Simulation summary

Q: What does scalar-relativistic Hartree-Fock give for an isolated neutral Be–F atom pair (lowest electronic state found, relative to the separate atoms) (remark: not checked against measurements)?
A: The interaction energy (0.05 Å apart) is 7545.9 eV, the interaction energy (0.07 Å apart) is 4849.3 eV, the interaction energy (0.1 Å apart) is 2930.5 eV, the interaction energy (0.125 Å apart) is 2078.9 eV, the interaction energy (0.15 Å apart) is 1534.2 eV and the interaction energy (0.2 Å apart) is 901.0 eV.

Q: What does scalar-relativistic CCSD(T) give for an isolated neutral Na–Sb atom pair (lowest electronic state found, relative to the separate atoms) (remark: not checked against measurements)?
A: The interaction energy (0.5 Å apart) is 1082.8 eV, the interaction energy (0.6 Å apart) is 622.5 eV, the interaction energy (0.7 Å apart) is 385.2 eV, the interaction energy (0.8 Å apart) is 248.1 eV, the interaction energy (0.9 Å apart) is 156.2 eV and the interaction energy (1 Å apart) is 98.18 eV.

Q: What does scalar-relativistic LDA give for an isolated neutral Li–Na atom pair (lowest electronic state found, relative to the separate atoms) (remark: not checked against measurements)?
A: The interaction energy (0.6 Å apart) is 76.84 eV, the interaction energy (0.7 Å apart) is 46.24 eV, the interaction energy (0.8 Å apart) is 28.16 eV, the interaction energy (0.9 Å apart) is 17.54 eV, the interaction energy (1 Å apart) is 11.27 eV and the interaction energy (1.1 Å apart) is 7.511 eV.

Q: What does scalar-relativistic CCSD(T) give for an isolated neutral Co–Xe atom pair (lowest electronic state found, relative to the separate atoms) (remark: not checked against measurements)?
A: The interaction energy (1.6 Å apart) is 12.39 eV, the interaction energy (1.8 Å apart) is 5.521 eV, the interaction energy (2.2 Å apart) is 1.550 eV and the interaction energy (2.8 Å apart) is 0.708 eV.

Q: What does scalar-relativistic ωB97M-V give for an isolated neutral I–Ta atom pair (lowest electronic state found, relative to the separate atoms) (remark: not checked against measurements; lacks spin-orbit coupling, which matters here)?
A: The interaction energy (1.1 Å apart) is 199.6 eV, the interaction energy (1.2 Å apart) is 132.8 eV, the interaction energy (1.3 Å apart) is 89.93 eV, the interaction energy (1.4 Å apart) is 61.14 eV, the interaction energy (1.5 Å apart) is 40.55 eV and the interaction energy (1.6 Å apart) is 26.33 eV.

Task: estimate the scalar-relativistic CCSD(T) result for an isolated neutral Ne–Re atom pair (lowest electronic state found, relative to the separate atoms) (remark: not checked against measurements; lacks spin-orbit coupling, which matters here).
Answer: interaction energy (0.9 Å apart) 124.7 eV, interaction energy (1 Å apart) 80.44 eV, interaction energy (1.1 Å apart) 52.40 eV, interaction energy (1.2 Å apart) 34.51 eV, interaction energy (1.3 Å apart) 22.54 eV and interaction energy (1.4 Å apart) 14.90 eV

Q: What does scalar-relativistic ωB97M-V give for an isolated pair of neutral H and Pd atoms (lowest electronic state found, relative to the separate atoms) (remark: not checked against measurements)?
A: The interaction energy (1.2 Å apart) is -0.692 eV and the interaction energy (1.3 Å apart) is -1.608 eV.

Task: estimate the scalar-relativistic Hartree-Fock result for an isolated neutral Si–Sn atom pair (lowest electronic state found, relative to the separate atoms) (remark: not checked against measurements).
Answer: interaction energy (2.2 Å apart) -0.527 eV

Task: estimate the scalar-relativistic Hartree-Fock result for an isolated neutral Lu–Au atom pair (lowest electronic state found, relative to the separate atoms) (remark: not checked against measurements).
Answer: interaction energy (1 Å apart) 292.4 eV, interaction energy (1.1 Å apart) 181.4 eV, interaction energy (1.2 Å apart) 114.8 eV, interaction energy (1.3 Å apart) 73.72 eV, interaction energy (1.4 Å apart) 47.69 eV and interaction energy (1.5 Å apart) 30.98 eV

Task: estimate the scalar-relativistic Hartree-Fock result for an isolated pair of neutral Mg and Hg atoms (lowest electronic state found, relative to the separate atoms) (remark: not checked against measurements).
Answer: interaction energy (0.6 Å apart) 803.4 eV, interaction energy (0.7 Å apart) 478.7 eV, interaction energy (0.8 Å apart) 300.2 eV, interaction energy (0.9 Å apart) 193.7 eV, interaction energy (1 Å apart) 125.7 eV and interaction energy (1.1 Å apart) 82.90 eV

Task: estimate the scalar-relativistic CCSD(T) result for an isolated pair of neutral He and Tl atoms (lowest electronic state found, relative to the separate atoms) (remark: not checked against measurements).
Answer: interaction energy (0.1 Å apart) 9836.2 eV, interaction energy (0.125 Å apart) 6694.4 eV, interaction energy (0.15 Å apart) 4758.2 eV, interaction energy (0.2 Å apart) 2643.7 eV, interaction energy (0.25 Å apart) 1632.9 eV and interaction energy (0.3 Å apart) 1084.4 eV

Q: What does scalar-relativistic ωB97M-V give for an isolated neutral C–Fe atom pair (lowest electronic state found, relative to the separate atoms) (remark: not checked against measurements)?
A: The interaction energy (1.4 Å apart) is -2.441 eV.